1. Pca2₁ HfO2 with 18.8% Lu on cation sites, compensated by vacancies on 4.69% of O sites, stress-free, one Hf26Lu6O61 SQS, homogeneous ferroelectric reversal along the tetragonal-mediated path: HSE06 on r2SCAN+rVV10 geometries (remark: not checked against measurements; the polar phase is strongly distorted; a more distorted form of the stress-free polar phase is lower; the tetragonal structure is distorted; the reversed state isn't stable) E_b to reach the tetragonal phase 21.3 meV per formula unit